Calculated properties

* 4H-silicon carbide, N-for-C substitution adjacent to an O-for-C substitution, 4H polytype, charge -1, C1 symmetry, local vibrational mode: the highest of 2, an asymmetric Si-O-Si stretch: HSE06 at r2SCAN's lattice wave number within the harmonic approximation 1034 cm-1
* bare Si0.5Ge0.5(100), with buckled dimers (p(2×2)), C atom (bonded to H and 2 C, and to Si of the surface) of intact adsorbed Ru(EtCp)2, coverage 0.82 per nm²: HSE06 ΔSCF on r2SCAN+rVV10 geometries (remark: its lab check passed, but had no case like this; one random arrangement of the alloy; partly dissociated, with a bond stretched by over 18%) C 1s binding energy (referenced to the vacuum level of the adsorbate-free surface, calibrated to one measured line) 289.36 eV
* hydroxylated α-Al$_2$O$_3$(1-102) surface with 4.1 terminal and 4.1 bridging OH groups per nm², band of the rock of CH3 bonded to Si (the highest in wavenumber of 3 such; 3 modes per cell) at the reacting site after the step O-H* + SiMe3(NMe2) → O-SiMe3* + HNMe2, computational cell 1.2 nm² in area: r2SCAN+rVV10 (remark: such values missed their lab check in r2SCAN+rVV10; the product may have lower forms) harmonic wave number of the lowest-energy mode in the band 842 cm-1, highest harmonic normal-mode frequency within the band 859 cm-1, harmonic IR band position for out-of-plane polarization 848 cm-1, harmonic vibrational frequency (E ∥ surface) 854 cm-1
* amorphous In-Zn-O with In:Zn = 5:1, O atom (bonded to 3 In and 1 Zn; 2.63 Å from the defect) at interstitial H (charge +1; as a hydroxyl; nearest metals Zn at 2.3 Å, In at 2.4 Å, In at 2.4 Å, In at 2.6 Å and In at 3.7 Å): DFT (r2SCAN) (remark: such values missed their lab check; a learned potential made the glass) C_Q (e²qQ/h) of ¹⁷O 2.78 MHz, η$_Q$ 0.70
* wurtzite GaN with Be on 16.7% of the cation sites and Hf on 16.7% of the cation sites, stress-free, one quasi-random Ga32Be8Hf8N48 cell: hybrid DFT (HSE06) (remark: this method missed its lab check) calculated VBM–CBM gap (counting any defect levels) 3.28 eV
* amorphous HfO$_2$ with a surface OH density of 6.7 nm⁻², surface O atom (bonded to 3 Hf, and to Zr of the adsorbate; 2.6 Å below the adsorbate-free surface's top heavy atom) beside the adsorbed product of the step O-H* + Zr(NMe2)4 → O-Zr(NMe2)3* + HNMe2, coverage = 0.84/nm2: r2SCAN+rVV10 (remark: one small patch, and a learned potential made the glass; the product may have lower forms) minimum O–Hf bond length 2.03 Å, longest O–Hf bond length 2.23 Å, distance from surface O to the bonded Zr atom of the adsorbate 2.29 Å
* Ge(001)-(2×1) with all other surface sites capped by H, reaction Ge2H6(g) → GeH3* + GeH3* (dissociative adsorption; GeH3 goes to the B atom and GeH3 to the Ge atom) at the two atoms of one dimer (bare Ge and bare B), slab model with a 2.56 nm² lateral cell: HSE06-D3(BJ)//r2SCAN+rVV10 (remark: not checked against measurements; other bonds change too; the product isn't quite the equation's) energy change on going from the separated reactants to the product -1.02 eV
* clean AlN(0001)-2×2 with Al adatoms, reaction PH3(g) → PH2* + H* (dissociative adsorption; PH2 goes to the Al rest atom and H to the Al adatom) at an adatom and the nearest rest atom (bare Al and bare Al), 1.00 nm² cell: r2SCAN+rVV10 (remark: not checked against measurements; one fragment hasn't reached its own site; other bonds change too) relative energy of the product (non-interacting reactants taken as zero) -2.12 eV
* Ru(0001) surface with a 1/4 ML p(2×2) oxygen adlayer in hcp hollow sites, C atom (in C7H9Ru; bonded to H, 2 C and Ru; one of 4 alike) of the adsorbed product of the step Ru(EtCp)2 → Ru(EtCp)* + EtCp*, coverage = 0.99/nm2: r2SCAN ΔSCF on r2SCAN+rVV10 geometries (remark: not checked against measurements; the product may have lower forms) core-level C 1s binding-energy shift (relative to C bonded to H, 2 C and Ru in gaseous Ru(EtCp)2, the lower in binding energy of 2 such, after adding the adsorbate-free surface's work function) 0.26 eV, initial-state part of the C 1s shift (relative to C bonded to H, 2 C and Ru in gaseous Ru(EtCp)2, the lower in binding energy of 2 such, after adding the adsorbate-free surface's work function) 2.27 eV, final-state (screening) part of the C 1s shift (relative to C bonded to H, 2 C and Ru in gaseous Ru(EtCp)2, the lower in binding energy of 2 such, after adding the adsorbate-free surface's work function) -2.01 eV
* rhenium–osmium neutral-atom pair in isolation, energies in the center-of-mass system, collision at zero impact parameter, lowest state found: scalar-relativistic MP2 (remark: not checked against measurements; lacks spin-orbit coupling, which matters here; far from CCSD(T), as second order isn't enough) distance of closest approach at 10 eV 1.553 Å, distance of closest approach at 30 eV 1.413 Å
* hafnium monocarbide (HfC) (Fm-3m), B at a vacancy trap on the C sublattice, nearest neighbors of B: 6 Hf: DFT (r2SCAN) shortest B-Hf interatomic distance 2.36 Å, distance from B to the nearest ideal C lattice site (vacant) 0.00 Å
* amorphous In-Ga oxide (In:Ga = 1:2), In atom (with a share of the trapped electrons; neighbours O at 2.19, 2.21, 2.26, 2.29 and 2.44 Å; nearest metal Ga at 2.58 Å; 2.74 Å from the defect) at interstitial H (charge -1; as a hydroxyl; nearest metals Ga at 2.4 Å, In at 2.7 Å, Ga at 2.8 Å, Ga at 3.1 Å and Ga at 3.2 Å): DFT (r2SCAN) (remark: not checked against measurements; a learned potential made the glass; metals trap two of the electrons, and in HSE06 such forms are almost never as stable as charge +1; includes a lasting rearrangement of the glass; without the cell's charged background, about 0.2 eV higher per unit of positive charge; with the core hole its sign may differ) In 1s BE shift (initial state only) vs. mean In BE of the defect-free film 0.05 eV, change in the atom's initial-state In 1s binding energy on introducing the defect 0.31 eV
* polar o-HfO$_2$ co-doped on the cation sublattice with Sr (6.25%) and Nb (12.5%), zero pressure, one Hf$_{26}$Nb$_4$Sr$_2$O$_{64}$ SQS: DFT (r2SCAN) (remark: not checked against measurements) a-axis lattice constant 5.271 Å, b lattice parameter 5.046 Å, cell length c 5.104 Å
* diamond-cubic Ge (Fd-3m), Se on Ge's site, in its lowest form at each charge: DD-r2SCAN diagonal component of the isotropic elastic dipole tensor, P$_{11}$ = P$_{22}$ = P$_{33}$ (charge state +1, E$_F$ at VBM, positive for lattice expansion) 5.2 eV
* otherwise clean Ge(001)-2×1, reaction I* + H* → HI(g) (recombinative desorption) at facing atoms of two dimer rows (Ge-I and Sn-H), 2.56 nm² cell: rev-vdW-DF2//r2SCAN+rVV10 (remark: not checked against measurements) reaction energy to the separated products 1.29 eV
* bare Mo(110), surface Mo atom (bonded to 10 Mo, and to S of the adsorbate; level with the adsorbate-free surface's top heavy atom) beside intact adsorbed SO2, coverage 0.89 per nm²: r2SCAN on r2SCAN+rVV10 geometries (remark: at best metastable, as a reacted form is lower) Q$_{Bader}$ of Mo (ground state) 0.07 e, Bader atomic charge q(Mo) in the core-hole final state, hole charge counted -0.37 e
* amorphous InGaZnO$_4$ with a surface OH density of 6.9 nm⁻², W atom (in C8H19N2OW; bonded to 2 N and O, and to 2 O of the surface) of the adsorbed product of the step O-W(NtBu)2(NMe2)* + H2O → O-W(NtBu)2(OH)* + HNMe2 (earlier: W(NtBu)2(NMe2)2 binds at O-H and loses NMe2 as HNMe2), coverage = 0.86/nm2: HSE06 ΔSCF on r2SCAN+rVV10 geometries (remark: not checked against measurements; one small patch, and a learned potential made the glass; the surface is metastable, as it has a lower form; the product may have lower forms; less sure for a transition metal in a compound) core-level W 4f7/2 binding-energy shift (relative to W bonded to 4 N in gaseous W(NtBu)2(NMe2)2) 0.93 eV
* electron-induced heterolytic dissociation ZrCl$_4$(C$_2$H$_4$) → ZrCl$_4$⁻ + C$_2$H$_4$⁺ in the gas phase: CCSD(T)//ωB97X-D3(BJ) (remark: not checked against measurements) 0 K thermochemical threshold energy 9.08 eV
* cubic Y2O3 (Ia-3), Zn on Y's site, charge -2, spin 1/2, on the Y site with 6 O at a mean 2.28 Å, about C1 symmetry, nucleus: O with 1 Zn at 2.07 Å and 3 Y at 2.23 to 2.30 Å, 2.07 Å from the atom with the most spin: r2SCAN on HSE06 geometries (remark: this charge is never the stable one; in a test radical the isotropic part was over 25% off the all-electron value) ¹⁷O isotropic hyperfine coupling constant -69.2 MHz, axial component of the ¹⁷O hyperfine tensor, (A∥ − A$_{iso}$)/2 -11.2 MHz
* rutile titania, Pd-for-Ti substitution, N↑ − N↓ equivalent to 0 μB at q = 0 and 1 μB at q = -1: HISS (remark: depends on the cell's size; the host also self-traps holes; such values missed their lab check) E$_{em}$^vert (h⁺ capture, initial q = -1) 1.06 eV, E$_{abs}$ for hole photoemission to the valence band from q = 0 (vertical) 3.34 eV
* aqueous-phase rupture of the Si–Ge linkage in SiH(GeH$_3$)(OH)-GeH$_3$, a cluster mimicking SiGe, by OH⁻ in the presence of N(CH$_3$)$_4$⁺, 3 additional explicit water molecules, 1 M preassociated etchant, associative pathway: ωB97M-V/SMD//B3LYP-D4 (remark: this method missed its lab check) E$_{el}$(reactant complex) − E$_{el}$(separated reactants) -86.7 kJ mol⁻¹, ΔE$_{elec}$ of TS1 (Si-O formation) vs. separated reactants -32.5 kJ mol⁻¹, electronic energy change from the separated reactants to the first intermediate (adduct) -74.3 kJ mol⁻¹, ΔE$_{elec}$ of the Si–Ge bond-breaking transition state TS2 vs. separated reactants -73.7 kJ mol⁻¹, E$_{el}$(INT2, bond cleaved, new group on the center) − E$_{el}$(separated reactants) -101.7 kJ mol⁻¹, electronic energy of the third saddle point (H transfer) relative to the separated-reactant limit -74.5 kJ mol⁻¹
* transition state for the gas-phase protolysis reaction TaCl$_4$I + HI → TaCl$_3$I$_2$ + HCl, reaction path with 2S+1 = 1: ωB97X-D3(BJ) length of the developing hydrogen–chlorine bond 1.63 Å, Mayer bond index for the forming H-Cl bond 0.36
* gas-phase protolysis SiH(N(CH3)2)3 + HBr → SiHBr(N(CH3)2)2 + HN(CH3)2: ωB97M-V//ωB97X-D3(BJ) Eckart tunnelling factor κ at 100 °C for the highest TS 1, Eckart tunnelling factor κ at 200 °C for the highest TS 1, Eckart tunnelling factor κ at 300 °C for the highest TS 1, Eckart tunnelling factor κ at 400 °C for the highest TS 1
* amorphous Ga-Zn-O with Ga:Zn = 5:1, O atom (bonded to 3 Ga and 1 Zn at 1.87 to 2.49 Å), pristine, quenched model 8: HSE06 on r2SCAN geometries (remark: such values missed their lab check; a learned potential made the glass) C_Q (e²qQ/h) of ¹⁷O 4.08 MHz
* reaction Ti(CH2)(CH3)Cp2* → Ti(CH3)Cp2* + CH2* on Si/Ti-terminated Ti5Si3(0001): RPBE//rev-vdW-DF2 (remark: a bond is so stretched that an adsorbate may be little more than its pieces; the program warned about an electronic state; an adsorbate's ring lies on the surface, and has nearly left its metal; the barrier may be far too high, as the path may not begin at the reactant's lowest pose) forward barrier E$_a$,fwd, referenced to the adsorbed reactant 0.31 eV
* product-complex minimum on the gas-phase potential energy surface for the protolysis Si(OCH$_3$)$_3$(OH) + H$_2$O → Si(OCH$_3$)$_2$(OH)$_2$ + CH$_3$OH, 2S+1 = 1: ωB97X-D3(BJ) H–O distance (bond formed in the reaction) 0.97 Å, Mayer bond order of the H–O bond formed in the reaction 0.95
* amorphous In-Zn-O with In:Zn = 1:1, O atom (bonded to 2 In and 2 Zn at 1.95 to 2.14 Å), pristine, quenched model 6: DFT (r2SCAN) (remark: such values missed their lab check; a learned potential made the glass) C_Q (e²qQ/h) of ¹⁷O 1.64 MHz, η$_Q$ 0.75
* clean GaN(10-10) surface, F atom (bonded to W, and to Ga of the surface; F-W 2.17 Å, F-surface Ga 1.92 Å) of intact adsorbed WF6, coverage = 1.01/nm2: r2SCAN on r2SCAN+rVV10 geometries (remark: partly dissociated, with a bond stretched by over 18%) Q$_{Bader}$ of F (ground state) -0.71 e, Bader atomic charge q(F) in the core-hole final state, hole charge counted -0.02 e, ΔN$_{Bader}$ of the adsorbate (core-hole state minus ground state, overestimates charge transfer) 0.23
* Pb-doped InAs (F-43m, 2.8×10²⁰ cm⁻³, 1.56% of In sites substituted), periodic impurity array (q = 0), undoped r2SCAN+rVV10 latt. params., w/o SOC: LAK on r2SCAN geometries (remark: not checked against measurements; dopant states pin the Fermi level, so the carrier count is an estimate) magnetic moment per dopant atom 0.91 Bohr magnetons, magnetic moment of the lead atom 0.11 Bohr magnetons, magnetic moment on the nearest neighbors of Pb 0.34 Bohr magnetons
* (101) surface of α-cristobalite SiO$_2$ with 4.9 Q³ silanols/nm², band of the skeletal bend at CH bonded to two C and Hf (mixed with the bend of CH bonded to two C and Hf; the higher in wavenumber of 2 such; 3 modes per cell) at the reacting site after the step O-Hf(C5H5)2Cl* + H2O → O-Hf(C5H5)2(OH)* + HCl (earlier: HfCp2Cl2 binds at O-H and loses Cl as HCl), computational cell 1.6 nm² in area: DFT-PBEsol (remark: not checked against measurements; another conformer than in r2SCAN+rVV10; the product may have lower forms) out-of-plane IR intensity per cell 0.7 km/mol
* Pd diffusion along the coincidence interface of Cu(111) with Si-terminated 3C-SiC(111), lattices matched 13:9 by surface cells, in-plane rotation 13.9°, SiC lattice strained to fit by -1.4% and -1.4%: DFT (r2SCAN) (remark: this method missed its lab check; an idealized interface) activation energy for migration of the Pd–vacancy pair on Cu sites along [-101] 0.88 eV, activation energy for migration of the Pd–vacancy pair on Cu sites along [1-21] 0.88 eV
* diniobium nitride (Nb$_2$N) (P-31m), interstitial F atom, at 1 bar F$_2$, assuming no compound formation: r2SCAN+rVV10 on rescaled r2SCAN geometries (remark: not checked against measurements; beyond the dilute limit, so only a formal value) log₁₀ c$_{eq}$ (dissolved F atoms per host atom, T = 100 °C) 7.5, log₁₀ c$_{eq}$ (dissolved F atoms per host atom, T = 400 °C) 2.0, log₁₀ c$_{eq}$ (dissolved F atoms per host atom, T = 800 °C) -0.4